Calculations on Au2Be [I4/mmm] (r2SCAN structure) with r²SCAN + spin-orbit coupling yield a ballistic conductance per area (across the (001) plane) of 0.792 ×10¹⁵ S/m², a ballistic conductance per area (across the (100) plane) of 0.834 ×10¹⁵ S/m², a ballistic conductance per area (across the (110) plane) of 0.808 ×10¹⁵ S/m², a ballistic conductance per area (across the (101) plane) of 0.823 ×10¹⁵ S/m² and a ballistic conductance per area (across the (111) plane) of 0.823 ×10¹⁵ S/m².
With TASK, we obtain for Au3Cd [Pm-3m] (remark: not checked against measurements) a ballistic conductance per area (across the (001) plane) of 0.850 ×10¹⁵ S/m², a ballistic conductance per area (across the (110) plane) of 0.889 ×10¹⁵ S/m², a ballistic conductance per area (across the (111) plane) of 0.866 ×10¹⁵ S/m² and a ballistic conductance per area (mean over all planes) of 0.865 ×10¹⁵ S/m².